First-principles data

a-Al2O3-coated SnO(001), Al atom (bonded to 4 O at 1.87 to 1.94 Å and 1 Sn at 2.66 Å; 1.3 Å from the defect's centre; 0.6 Å into the amorphous Al2O3 from the interface) at a regular Sn-Al bond with added H (charge +1; 0.3 Å into the SnO from the interface) in a stack / PBEsol ΔSCF on HSE06+D3(BJ) geometries (remark: atoms' shifts narrowly missed their lab check; one small model of the interface; the passivant doesn't stay bonded at the defect; the named bond stays whole, and another breaks; the frozen core made Al's shifts 12% off in test molecules) / Al 2p core-level shift with respect to the mean binding energy in the interior of a-Al2O3 without the defect 0.52 eV / Al 2p core-level shift in the initial-state approximation, relative to the average for atoms inside the amorphous Al2O3 in the absence of the defect 1.46 eV / final-state contribution to the Al 2p core-level shift relative to the mean line inside defect-free amorphous Al2O3 -0.94 eV
amorphous InGaZnO4 capped with amorphous Al2O3, Al atom (bonded to 4 O at 1.70 to 1.79 Å; 2.1 Å from the defect's centre; 0.2 Å into the amorphous InGaZnO4 from the interface) at an O vacancy (charge +2; 0.2 Å into the amorphous InGaZnO4 from the interface) in a stack / PBEsol ΔSCF on HSE06 geometries (remark: atoms' shifts narrowly missed their lab check; one small model of the interface; includes a wider rearrangement of the stack; the frozen core made Al's shifts 12% off in test molecules) / change in the same atom's Al 2p binding energy on introducing the defect 0.01 eV / initial-state contribution to the Al 2p core-level shift relative to the same atom without the defect -0.06 eV / final-state contribution to the Al 2p core-level shift relative to the same atom without the defect 0.07 eV